First-principles data

| Crystal | Method | Remark | Barrier height from the adsorbed reactant to the transition state [eV] |
|---|---|---|---|
| decomposition of chemisorbed or physisorbed Al(CH<sub>3</sub>)<sub>3</sub>Br to surface-bound Al(CH<sub>3</sub>)<sub>3</sub> and Br on Al/Sc-terminated Al<sub>3</sub>Sc(111) | rev-vdW-DF2 | this method missed its lab check; an adsorbate has partly split | 0.06 |